- LaY2RhPd2Sn3 (Amm2): WC DOS near EF (about ±0.2 eV) 0.529 states/eV per atom
- Sc₃CP (Cmcm, no. 63): HSE DOS near EF (about ±0.2 eV) 0.495 states/eV per atom, Voigt–Reuss–Hill shear modulus 81.32 GPa, isotropic Young's modulus in the Voigt–Reuss–Hill (VRH) scheme 197.3 GPa, polycrystalline Poisson's ratio ν (Hill average) 0.213, vL (polycrystal) 7.903 km s⁻¹, transverse elastic wave velocity in the polycrystal 4.772 km s⁻¹
- Ti₄CuAl (P4/mmm, no. 123): AM05 DOS near EF (about ±0.2 eV) 0.900 states/eV per atom
- Ti3NbC2N2 (R3m), -4.5% uniaxial strain along [11-20]: r²SCAN DOS near EF (about ±0.2 eV) 0.353 states/eV per atom, strain energy 31.83 meV per atom, uniaxial normal stress (compression negative) -22.61 GPa
- A15 V₃Au, uniaxial [001] strain of -0.5%: AM05 DOS near EF (about ±0.2 eV) 1.796 states/eV per atom
- Rh₅Fe (P4/mmm, no. 123): optB88-vdW (remark: not the ground state) DOS near EF (about ±0.2 eV) 1.278 states/eV per atom, spin polarisation in the vicinity of the Fermi level 3.50 %, highest spin moment of any atom 2.485 μ_B
- SmCoSn (P4/nmm, no. 129): PBEsol+SOC DOS near EF (about ±0.2 eV) 3.880 states/eV per atom, highest spin moment of any atom 5.401 μ_B, max. abs. orbital moment on a single atom 2.124 μ_B
- SnReS₂Se₂ (Pm, no. 6), external pressure of 4 GPa: HSE DOS near EF (about ±0.2 eV) 0.477 states/eV per atom